formula	case	theory	remark	quadrupole coupling C_Q of ¹⁷O [MHz]
InGaZnO4 with an amorphous structure	O atom (bonded to 2 In, 1 Ga and 1 Zn; 3.30 Å from the defect) at an O vacancy (charge +2; the missing O was bonded to 2 Ga and 1 Zn; nearest metals Ga at 2.3 Å, Zn at 2.4 Å, Ga at 2.4 Å, Ga at 3.1 Å and In at 3.5 Å)	LAK on r²SCAN geometries	such values missed their lab check; a learned potential made the glass; the sign means little, as η is near 1	1.62